Relaxed structures from a DFT study of Te on P's site at the In core of the 90° Shockley partial in InP (F-43m)

They can include metastable forms and reference structures, such as a clean host or a free molecule. Learned potentials proposed many of the starting structures, and made any amorphous part.

The defect in the dipole's cell (In288P287Te, charge -1), relaxed in r2SCAN:
576
Lattice="20.4103 -20.5032 0.021 22.9027 20.5032 -0.0398 0 0 16.707" pbc="T T T"
P 21.215 -17.517 0.019
In 23.606 -16.647 0.023
P 16.278 -14.094 0.018
P 23.508 -14.092 0.009
In 18.695 -13.241 0.015
P 11.425 -10.683 0.042
P 18.674 -10.678 0.009
In 13.847 -9.808 0.007
In 21.088 -9.824 0.005
P 21.137 -7.264 0.003
In 8.935 -6.381 0.035
In 16.343 -6.401 0.002
In 30.698 -6.436 0.01
P 30.765 -3.882 -0.008
P 37.678 -3.921 -0.003
P 16.515 -3.848 0.014
In 3.909 -2.978 0.047
In 18.957 -2.984 0.004
P 19.372 -0.45 -0.007
In 1.108 0.433 0.028
P 36.876 2.933 0.003
P 22.077 2.991 -0.013
In 39.282 3.845 -0.014
In 17.383 3.904 -0.008
In 24.498 3.861 -0.017
P 17.442 6.445 -0.001
P 24.601 6.419 -0.009
P 31.883 6.354 0.036
In 34.309 7.231 0.003
In 19.833 7.284 -0.009
In 27.024 7.258 -0.003
P 12.649 9.795 -0.021
P 19.837 9.833 -0.001
P 27.05 9.823 -0.005
In 15.043 10.633 0.022
In 22.232 10.689 -0.01
In 29.47 10.671 0.011
P 22.175 13.244 -0.013
P 29.431 13.24 -0.001
In 17.383 14.039 -0.008
In 24.575 14.097 -0.013
P 24.421 16.651 -0.019
In 19.621 17.499 -0.023
P 8.852 -3.818 0.066
P 3.532 -0.437 0.091
In 8.187 0.447 0.069
In 31.878 3.766 0.095
P 15.001 13.176 0.071
In 33.159 -3.061 0.236
In 14.554 0.6 0.194
P 33.907 -0.624 0.846
In 12.067 0.603 1.463
P 35.985 -0.601 1.794
P 12.755 -3.717 1.929
In 12.673 -6.298 2.035
P 30.025 -0.495 1.984
In 25.385 0.442 1.989
P 11.428 3.041 2.014
In 6.75 3.911 2.042
In 13.79 3.947 2.045
In 9.067 7.287 2.029
P 17.618 -17.509 2.106
In 20.023 -16.649 2.108
P 19.911 -14.094 2.1
P 27.082 -14.05 2.069
In 15.026 -13.274 2.108
In 22.314 -13.239 2.097
P 15.038 -10.689 2.102
P 22.285 -10.683 2.09
P 29.45 -10.678 2.073
In 31.86 -9.893 2.081
In 10.213 -9.77 2.123
In 17.464 -9.829 2.101
In 24.684 -9.821 2.086
P 31.846 -7.361 2.081
P 17.52 -7.261 2.105
P 24.72 -7.268 2.082
P 10.232 -7.177 2.111
In 19.948 -6.406 2.094
In 27.121 -6.421 2.078
P 27.224 -3.867 2.067
P 5.214 -3.813 2.119
P 20.11 -3.847 2.103
In 36.509 -3.104 2.101
In 22.533 -2.968 2.08
In 29.621 -3.032 2.075
In 15.288 -2.922 2.061
P 15.91 -0.437 2.115
P 22.943 -0.428 2.06
In 4.782 0.441 2.149
In 18.285 0.429 2.105
In 40.841 0.443 2.066
P 4.392 2.985 2.08
P 18.511 2.984 2.079
P 25.712 2.99 2.059
In 35.545 3.7 2.095
In 28.172 3.816 2.064
In 20.905 3.855 2.079
P 35.51 6.308 2.078
P 21.006 6.412 2.081
P 28.245 6.389 2.079
P 13.842 6.478 2.077
In 30.68 7.233 2.127
In 16.248 7.267 2.088
In 23.408 7.277 2.082
P 16.243 9.808 2.106
P 23.435 9.837 2.081
P 30.705 9.821 2.098
In 18.632 10.667 2.088
In 25.845 10.694 2.083
P 18.577 13.216 2.089
P 25.806 13.257 2.078
In 20.961 14.086 2.077
In 28.216 14.128 2.091
P 20.82 16.637 2.066
In 23.197 17.512 2.068
P 22.841 20.059 2.063
In 34.226 -6.524 2.204
In 7.635 -2.908 2.184
P 33.035 2.871 2.231
P 7.237 -0.37 2.269
P 34.161 -3.995 2.356
In 32.354 0.384 2.607
P 12.324 -0.413 3.854
In 28.832 0.421 4.028
In 37.117 0.409 4
P 30.64 -4.068 4.146
In 11.653 -2.876 4.091
P 26.442 -0.44 4.127
P 39.6 -0.441 4.1
P 14.928 2.977 4.117
P 7.877 3.112 4.146
In 39.279 3.834 4.148
In 10.269 3.945 4.114
P 10.259 6.484 4.117
In 19.627 17.526 4.147
P 21.225 -17.517 4.193
In 23.621 -16.656 4.192
P 16.277 -14.105 4.189
P 23.505 -14.103 4.184
In 18.693 -13.25 4.186
In 25.897 -13.242 4.174
P 11.421 -10.681 4.199
P 18.68 -10.688 4.182
P 25.853 -10.694 4.173
In 28.252 -9.868 4.165
In 13.833 -9.77 4.178
In 21.091 -9.831 4.178
P 21.143 -7.274 4.175
P 28.249 -7.33 4.167
P 13.86 -7.181 4.156
In 30.662 -6.586 4.173
In 16.313 -6.366 4.185
In 23.548 -6.404 4.169
In 9.027 -6.24 4.2
P 37.691 -3.899 4.201
P 16.433 -3.802 4.189
P 23.694 -3.85 4.163
P 9.074 -3.632 4.209
In 3.921 -2.986 4.194
In 18.903 -2.964 4.177
In 26.099 -2.985 4.155
P 3.535 -0.443 4.186
P 19.361 -0.434 4.232
In 1.126 0.435 4.168
In 14.722 0.407 4.191
In 21.792 0.438 4.174
P 29.361 2.945 4.175
P 22.09 2.988 4.161
P 36.854 2.961 4.167
In 17.318 3.834 4.159
In 24.512 3.854 4.15
P 31.879 6.349 4.234
P 17.41 6.391 4.174
P 24.618 6.418 4.161
In 34.309 7.227 4.168
In 12.656 7.294 4.165
In 19.805 7.252 4.168
In 27.039 7.275 4.162
P 12.641 9.828 4.167
P 19.825 9.807 4.172
P 27.079 9.848 4.165
In 15.05 10.621 4.201
In 22.22 10.677 4.169
In 29.5 10.729 4.176
P 15.021 13.154 4.247
P 22.167 13.233 4.166
P 29.507 13.315 4.164
In 17.384 14.055 4.182
In 24.565 14.093 4.162
P 24.427 16.647 4.151
In 31.862 3.76 4.315
In 32.934 -3.116 4.437
In 8.358 0.598 4.394
P 32.25 -0.639 5.074
In 10.847 0.597 5.647
P 30.175 -0.64 5.934
P 20.118 -3.851 6.245
In 29.587 -3.129 6.223
In 7.6 -2.914 6.242
P 36.133 -0.487 6.154
In 40.832 0.431 6.179
In 25.36 0.457 6.242
P 11.438 3.041 6.177
P 25.695 3.003 6.248
In 20.897 3.842 6.245
In 28.14 3.849 6.238
In 13.828 3.865 6.219
P 13.837 6.417 6.234
In 9.067 7.283 6.217
In 23.407 7.265 6.248
P 25.796 13.24 6.246
In 28.205 14.107 6.238
P 20.822 16.648 6.236
In 23.202 17.524 6.232
P 22.864 20.073 6.218
P 17.601 -17.517 6.279
In 20.011 -16.661 6.28
P 19.902 -14.102 6.278
P 27.081 -14.057 6.275
In 15.067 -13.231 6.276
In 22.307 -13.248 6.272
P 15.054 -10.659 6.259
P 22.277 -10.69 6.27
P 29.45 -10.678 6.256
In 31.855 -9.87 6.28
In 10.217 -9.774 6.284
In 17.48 -9.819 6.266
In 24.676 -9.829 6.26
P 17.533 -7.258 6.255
P 24.707 -7.277 6.261
P 31.843 -7.336 6.286
P 10.233 -7.181 6.282
In 34.235 -6.517 6.349
In 19.957 -6.406 6.26
In 27.111 -6.45 6.259
In 12.672 -6.299 6.268
P 27.191 -3.9 6.254
P 5.192 -3.842 6.269
P 12.744 -3.711 6.275
In 22.54 -2.976 6.25
In 36.494 -3.028 6.272
In 15.256 -2.908 6.298
P 6.986 -0.428 6.321
P 22.952 -0.438 6.256
In 4.615 0.433 6.306
In 18.13 0.436 6.304
P 4.38 2.989 6.266
P 18.489 2.98 6.251
In 35.632 3.828 6.283
In 6.75 3.901 6.256
P 21.001 6.402 6.254
P 28.236 6.414 6.258
P 35.556 6.395 6.257
In 16.233 7.25 6.263
In 30.67 7.258 6.301
P 16.24 9.795 6.287
P 23.432 9.825 6.254
P 30.701 9.838 6.269
In 18.63 10.654 6.26
In 25.842 10.678 6.251
P 18.584 13.203 6.261
In 20.962 14.094 6.252
P 34.179 -3.983 6.448
P 15.669 -0.374 6.411
P 33.214 2.93 6.407
In 33.807 0.433 6.799
P 10.569 -0.42 8.031
In 29.129 0.423 8.165
In 37.34 0.387 8.214
In 28.276 -9.82 8.342
P 28.299 -7.271 8.349
P 13.9 -7.233 8.327
In 16.344 -6.402 8.349
P 30.768 -3.879 8.347
P 8.854 -3.817 8.335
P 16.519 -3.849 8.321
P 23.695 -3.84 8.344
In 3.916 -2.976 8.344
In 18.96 -2.983 8.34
In 26.104 -2.96 8.335
In 11.272 -2.876 8.253
P 19.374 -0.449 8.339
P 26.633 -0.436 8.256
P 39.744 -0.449 8.305
In 21.778 0.443 8.325
P 7.937 3.008 8.322
P 22.078 2.992 8.338
P 29.396 2.969 8.301
P 15.011 3.116 8.331
In 39.281 3.844 8.338
In 10.301 3.91 8.273
In 17.388 3.907 8.344
In 24.499 3.862 8.335
P 24.602 6.419 8.343
P 10.258 6.451 8.299
In 34.309 7.231 8.347
In 12.66 7.259 8.32
In 19.835 7.286 8.344
In 27.025 7.258 8.349
P 12.649 9.796 8.332
P 27.051 9.823 8.346
In 22.233 10.691 8.342
P 22.176 13.246 8.34
P 29.432 13.241 8.335
In 17.383 14.039 8.345
In 24.576 14.099 8.334
P 24.426 16.653 8.319
In 19.622 17.499 8.329
P 21.215 -17.517 8.371
In 23.605 -16.648 8.366
P 16.278 -14.094 8.37
P 23.508 -14.092 8.361
In 18.695 -13.241 8.368
In 25.893 -13.2 8.35
P 11.425 -10.683 8.367
P 18.674 -10.678 8.362
P 25.872 -10.654 8.35
In 13.847 -9.808 8.355
In 21.088 -9.824 8.358
P 21.138 -7.264 8.355
In 8.936 -6.38 8.362
In 23.548 -6.399 8.351
In 30.699 -6.434 8.365
P 37.679 -3.921 8.351
P 3.532 -0.437 8.43
In 1.109 0.433 8.373
In 8.184 0.446 8.374
P 36.875 2.932 8.356
In 31.88 3.765 8.448
P 17.444 6.447 8.352
P 31.884 6.353 8.385
P 19.838 9.835 8.351
In 15.043 10.634 8.374
In 29.471 10.672 8.359
P 15.002 13.176 8.423
In 14.572 0.604 8.539
In 33.163 -3.057 8.593
P 33.913 -0.619 9.202
In 12.081 0.623 9.781
P 12.824 -3.726 10.228
P 35.99 -0.603 10.153
In 7.491 -2.837 10.284
P 30.031 -0.494 10.341
In 25.392 0.441 10.34
P 27.084 -14.059 10.424
In 22.313 -13.238 10.448
P 22.284 -10.682 10.443
P 29.45 -10.679 10.427
In 31.86 -9.893 10.435
In 24.684 -9.82 10.441
P 31.846 -7.36 10.435
P 24.72 -7.267 10.437
P 10.253 -7.209 10.426
In 19.95 -6.404 10.445
In 27.121 -6.42 10.432
In 12.698 -6.309 10.391
P 27.224 -3.866 10.422
P 20.107 -3.844 10.448
In 22.533 -2.967 10.43
In 29.621 -3.03 10.43
In 15.355 -2.922 10.384
P 22.947 -0.428 10.41
In 40.842 0.442 10.419
P 4.385 2.998 10.431
P 11.431 3.048 10.364
P 18.516 2.989 10.432
P 25.713 2.988 10.411
In 35.544 3.701 10.447
In 28.174 3.81 10.417
In 6.754 3.901 10.392
In 20.91 3.858 10.432
In 13.794 3.954 10.394
P 35.509 6.31 10.427
P 21.007 6.414 10.434
P 28.245 6.383 10.43
P 13.844 6.483 10.429
In 9.066 7.286 10.382
In 16.25 7.27 10.44
In 23.409 7.277 10.434
P 23.432 9.836 10.434
P 30.704 9.814 10.447
In 18.633 10.669 10.441
In 25.841 10.689 10.432
P 18.578 13.218 10.443
P 25.801 13.253 10.429
In 20.962 14.088 10.43
In 28.214 14.108 10.418
P 20.826 16.64 10.417
In 23.205 17.514 10.411
P 22.845 20.06 10.413
P 17.618 -17.509 10.459
In 20.022 -16.649 10.459
P 19.91 -14.093 10.453
In 15.026 -13.275 10.459
P 15.038 -10.689 10.451
In 10.224 -9.805 10.457
In 17.464 -9.828 10.453
P 17.522 -7.259 10.453
P 5.153 -3.832 10.454
In 36.513 -3.106 10.457
P 15.926 -0.429 10.464
In 18.3 0.434 10.455
In 4.759 0.459 10.488
In 30.68 7.225 10.478
P 16.244 9.811 10.459
In 34.227 -6.525 10.557
P 7.22 -0.329 10.592
P 33.037 2.87 10.584
P 34.165 -3.996 10.71
In 32.365 0.38 10.971
P 12.366 -0.325 12.206
In 12.033 -2.803 12.441
In 28.835 0.417 12.388
In 37.119 0.412 12.355
P 21.221 -17.516 12.547
In 23.614 -16.649 12.546
P 16.276 -14.104 12.542
P 23.504 -14.098 12.538
In 18.693 -13.248 12.54
In 25.899 -13.247 12.528
P 18.678 -10.687 12.535
P 25.854 -10.697 12.527
In 28.252 -9.868 12.519
In 13.836 -9.783 12.531
In 21.09 -9.83 12.532
P 21.141 -7.272 12.528
P 28.249 -7.33 12.521
P 13.874 -7.19 12.509
In 30.662 -6.584 12.528
In 16.327 -6.365 12.538
In 23.547 -6.402 12.523
P 30.641 -4.066 12.501
P 16.447 -3.8 12.544
P 23.688 -3.848 12.517
In 3.905 -2.965 12.546
In 18.917 -2.963 12.531
In 26.096 -2.985 12.509
P 3.538 -0.427 12.541
P 26.442 -0.44 12.481
P 39.601 -0.441 12.455
In 1.122 0.437 12.522
In 14.771 0.446 12.546
In 21.797 0.437 12.526
P 29.361 2.942 12.53
P 14.942 3.004 12.471
P 22.091 2.987 12.515
P 36.854 2.964 12.521
P 7.876 3.087 12.498
In 17.333 3.849 12.513
In 24.512 3.849 12.503
In 39.28 3.834 12.502
In 10.265 3.939 12.465
P 17.415 6.402 12.528
P 24.613 6.412 12.515
P 10.257 6.478 12.47
In 34.311 7.219 12.52
In 12.654 7.291 12.518
In 19.81 7.258 12.522
In 27.034 7.261 12.515
P 12.641 9.826 12.521
P 19.826 9.812 12.526
P 27.063 9.832 12.518
In 22.221 10.679 12.523
In 29.483 10.686 12.53
P 22.168 13.236 12.519
P 29.466 13.276 12.517
In 17.384 14.055 12.537
In 24.567 14.093 12.515
P 24.422 16.648 12.504
In 19.632 17.527 12.5
P 11.422 -10.688 12.553
In 9.026 -6.507 12.553
P 37.696 -3.899 12.556
Te 9.106 -3.595 12.573
P 19.366 -0.432 12.586
P 31.879 6.346 12.589
In 15.049 10.62 12.555
P 15.021 13.153 12.601
In 8.378 0.569 12.739
In 31.862 3.757 12.667
In 32.936 -3.112 12.788
P 32.249 -0.639 13.436
In 10.854 0.589 14.027
P 30.175 -0.639 14.299
P 36.132 -0.487 14.507
In 40.833 0.431 14.535
P 11.432 3.041 14.53
P 17.601 -17.517 14.634
In 20.011 -16.66 14.636
P 19.901 -14.101 14.632
P 27.084 -14.068 14.627
In 15.067 -13.232 14.631
In 22.306 -13.247 14.628
P 15.054 -10.66 14.617
P 22.276 -10.69 14.623
P 29.45 -10.681 14.609
In 31.854 -9.872 14.634
In 17.479 -9.818 14.622
In 24.675 -9.829 14.612
P 17.533 -7.257 14.614
P 24.706 -7.277 14.614
P 31.843 -7.338 14.639
In 19.958 -6.404 14.616
In 27.11 -6.45 14.612
In 12.696 -6.313 14.619
P 5.12 -3.863 14.643
P 27.189 -3.9 14.608
P 20.112 -3.85 14.609
In 29.584 -3.127 14.577
In 22.536 -2.976 14.608
In 36.494 -3.028 14.626
P 22.949 -0.438 14.612
In 25.357 0.456 14.597
P 4.374 3.001 14.622
P 18.492 2.983 14.607
P 25.694 3.001 14.603
In 20.9 3.843 14.6
In 28.14 3.847 14.593
In 35.633 3.83 14.638
In 6.754 3.887 14.611
In 13.826 3.864 14.577
P 13.835 6.416 14.589
P 21.001 6.402 14.608
P 28.234 6.411 14.612
P 35.555 6.397 14.615
In 16.232 7.25 14.619
In 9.067 7.279 14.571
In 23.406 7.263 14.602
P 16.24 9.795 14.641
P 23.428 9.823 14.608
P 30.7 9.831 14.627
In 18.63 10.654 14.615
In 25.838 10.672 14.608
P 18.585 13.203 14.616
P 25.791 13.235 14.601
In 20.962 14.094 14.606
In 28.202 14.085 14.617
P 20.826 16.65 14.592
In 23.207 17.526 14.594
P 22.867 20.075 14.576
In 10.227 -9.811 14.657
P 10.254 -7.214 14.674
In 34.235 -6.518 14.703
P 12.806 -3.721 14.677
In 15.317 -2.904 14.68
P 6.975 -0.373 14.701
In 18.14 0.439 14.663
In 4.592 0.451 14.675
In 30.669 7.25 14.657
P 34.179 -3.984 14.8
P 15.678 -0.365 14.771
P 33.214 2.933 14.762
In 7.436 -2.849 14.866
In 33.808 0.437 15.157
P 10.565 -0.427 16.394
In 29.117 0.425 16.519
In 11.271 -2.882 16.628
P 26.624 -0.435 16.614
In 37.341 0.388 16.566
In 10.302 3.908 16.633
In 25.893 -13.201 16.7
P 25.871 -10.655 16.701
In 28.276 -9.821 16.695
P 28.298 -7.273 16.701
P 13.9 -7.233 16.692
In 23.547 -6.4 16.704
P 23.694 -3.841 16.7
In 26.101 -2.96 16.689
P 39.743 -0.45 16.659
In 21.776 0.443 16.683
P 7.937 3.008 16.687
P 29.394 2.97 16.658
P 15.005 3.11 16.687
P 10.258 6.45 16.653
In 12.66 7.258 16.676
